{"formula": "trigonal TiV2S3Se3", "sg": "P3m1", "xc": "SCAN", "magnetic moment [μB per atom]": 0.23}
{"formula": "monoclinic LaNbS4", "sg": "P2/c", "xc": "r²SCAN", "remark": "without LO-TO splitting", "top zone-centre optical mode [cm-1]": 419}
{"formula": "rhombohedral Ge3Si7", "sg": "R3m", "case": "biaxial ε_∥ = +0.75%, (0001) plane", "xc": "r²SCAN", "lowest Γ-point phonon frequency excluding acoustic modes (imaginary reported as negative) [cm-1]": 66.07}
{"formula": "monoclinic CuPdNi2", "sg": "P2/m", "xc": "GGA-PBEsol", "magnetic moment [μB per atom]": 0.33}